Computed values

PBEsol ΔSCF on r²SCAN+rVV10 geometries gives a surface Ni atom (bonded to 6 Si, and to N of the adsorbate; 1.7 Å below the adsorbate-free surface's top heavy atom) beside adsorbed atomic N on pristine NiSi(010) in the Pnma setting with b as the smallest lattice parameter (adsorbate coverage of 0.89 per nm²) (remark: its lab check passed, but had no case like this; the thin slab distorts; the surface is metastable, as it has a lower form) an EB(Ni 2p3/2) − EB(substrate Ni 2p3/2) of -0.39 eV.